formula	case	functional	remark	net atomic charge of that N from Bader analysis [e]
a-InGaZnO (In:Ga:Zn = 2:2:1) with one O atom replaced by N	charge 0, with N bonded to Ga at 1.91 Å, Zn at 1.98 Å, In at 2.14 Å	r²SCAN	a learned potential made the glass	-1.14